Simulation summary

At the r2SCAN level, Li6PdSi2 (P3m1) shows a formation energy of -0.32 eV/atom. At the linear response in PBEsol level, LiTl (Pm-3m) shows an electron-phonon coupling λ of 0.72. According to anisotropic Eliashberg theory in PBEsol, Ti₂RhB₂ (Cmmm) has a superconducting temperature by anisotropic Eliashberg theory of 1.0 K. According to r2SCAN+rVV10, PdZrSe2S2 (P-3m1) has a density of 5.20 g/cm³, an energy above competing phases of 19 meV/atom and a cohesive energy of 4.70 eV/atom. According to a calculation of effective masses (r2SCAN on HSE06+D3's structure, without spin-orbit coupling), PbSnI₄ (Pmm2) has a distance from the holes' edge to the other spin's of 0.00 eV. At the r2SCAN+rVV10 level, InGaSe₂ (Pmn2₁) (remark: without LO-TO splitting) shows a highest zone-center phonon of 271 cm-1. At the r2SCAN+rVV10 level, Y₄CdCl₁₂ (C2/m) shows a density of 3.50 g/cm³, an energy above competing phases of 47 meV/atom and a cohesive energy of 4.52 eV/atom. At the PBE level, Na₂LiHSe₂ (R3m) shows a formation energy of -0.82 eV/atom. At the HSE06 level, LiAlGeO₄ (P6₄22) shows a theoretical least direct gap of 5.90 eV. At the r2SCAN level, LaZnSn (P-6m2) shows a resistivity at 300 K of a square wire 8 nm wide in r2SCAN of 150.7 μΩ cm. At the r2SCAN, for the best-conducting or the mean polarisation level, Hf3InC (Pm-3m) shows an energy of the lowest plasmon for the best-conducting or the mean polarisation of 16.93 eV. According to r2SCAN+D4, Ge₂Cl (P-3m1) has a density of 3.84 g/cm³ and an energy above competing phases of 37 meV/atom. At the Boltzmann equation in r2SCAN+rVV10 level, BaP3 (P21/c) shows a mean lattice thermal conductivity at 300 K by the Boltzmann equation in r2SCAN of 1.84 W/(m K). According to a fit to the RPA's screening (on r2SCAN's bands), PbBr₂Cl₂ (C2/m) has an inverse range of the screening of 1.17 Å⁻¹. According to r2SCAN, Cu2ZrS4 (P-3m1) has a density of 4.39 g/cm³, an energy above competing phases of 29 meV/atom, a cohesive energy of 4.52 eV/atom and a states at Fermi level of 0.33 per eV per atom. At the r2SCAN level, PbBr2 (Fm-3m) shows an electron effective mass of 0.41 m_e. At the an independent-particle absorption spectrum (r2SCAN+rVV10, shifted to HSE06's gap) level, TlCuThTe₃ (Cmcm) (gap: HSE06, wavelength: 589, thickness: 500) shows a theoretical height of the onset of absorption above the band gap of 0.31 eV, a refractive index at 589 nm of 3.75 and a birefringence at 589 nm of 0.303. According to r2SCAN, Ni₂RhH₃ (I4/mmm) has a magnetic moment of 0.10 μB/atom. At the r2SCAN level, MgCdSn2P4 (P2221) shows a theoretical band gap of 1.26 eV. At the r2SCAN, of the electrons alone, at long wavelengths level, NaCu₃O₂ (R-3m) shows a refractive index of 2.330 and a birefringence of 0.030. According to anisotropic Eliashberg theory in r2SCAN, Heusler YPd₂In has a superconducting temperature by anisotropic Eliashberg theory in r2SCAN of 1.4 K. According to PBEsol, quasi-harmonic to first order, NaLa3S4 (Pm-3m) has a mean linear thermal expansion at 300 K by PBEsol of 10.3 10⁻⁶/K, a mean linear thermal expansion from 300 to 1000 K by PBEsol of 10.9 10⁻⁶/K, a mean Grüneisen parameter at 300 K by PBEsol of 1.45 and a thermal pressure coefficient at 300 K by PBEsol of 2.34 MPa/K. According to r2SCAN+rVV10, KAlTe₂ (C2/c) has a magnetic moment of 0.00 μB/atom. At the PBEsol level, SrCuPF (P4/nmm) shows a lowest plasma frequency of any direction of 0.35 eV, a highest plasma frequency of any direction of 4.39 eV, a root-mean-square Fermi velocity of 5.06 10⁵ m/s, a resistivity times mean free path of 19.5 10⁻¹⁶ Ω m², a resistivity times mean free path, along the best axis of 13.1 10⁻¹⁶ Ω m² and a spin polarisation of the current, negative for the minority spin of 0.0 %. At the HSE06 level, ZnGeTeO6 (P312) shows a theoretical least direct gap of 4.24 eV, a density of 6.16 g/cm³ and an energy above competing phases of -2 meV/atom. According to a constant relaxation time in PBEsol, K₂AgBi (Cmcm) (temperature: 600, doping: 19) has a Seebeck coefficient with 10¹⁹ electrons per cm³ at 600 K from the bands alone of -197 μV/K and a Seebeck coefficient with 10¹⁹ holes per cm³ at 600 K from the bands alone of 582 μV/K. At the r2SCAN+rVV10 level, Na2TlGaTe4 (I-42m) shows a formation energy of -0.61 eV/atom. According to r2SCAN+rVV10, Cs2CaSiTe4 (I-42m) has a magnetic moment of 0.00 μB/atom. According to r2SCAN+rVV10, K3Pd4Bi4 (Pm) has a density of 7.11 g/cm³, an energy above competing phases of 85 meV/atom, a cohesive energy of 3.11 eV/atom and a states at Fermi level of 0.30 per eV per atom. According to HSE06, CdZnSi₂As₄ (I-4) has a theoretical band gap of 1.67 eV. According to r2SCAN, PaRu₂Ga (P4/mmm) has a formation energy of -0.64 eV/atom. At the r2SCAN level, NaMoO3 (P63/mmc) shows a density of 4.37 g/cm³, an energy above competing phases of 195 meV/atom, a cohesive energy of 5.05 eV/atom and a states at Fermi level of 0.30 per eV per atom.